[HSE06 hybrid DFT] 4H-SiC (P63mc), Zn on Si's site, 4H polytype, charge -1, spin 1/2, on the hexagonal site of Si, about Cs symmetry, nucleus: C with 4 Si at 1.88 to 1.90 Å, 5.99 Å from the atom with the most spin, mean of 2 alike: A(¹³C) principal value (smallest in magnitude) = 1.18 MHz, A(¹³C) principal value (second largest in magnitude) = 1.21 MHz, largest-magnitude principal value of the ¹³C hyperfine tensor = 9.13 MHz, core-polarization correction to the ¹³C Fermi-contact hyperfine coupling = -2.92 MHz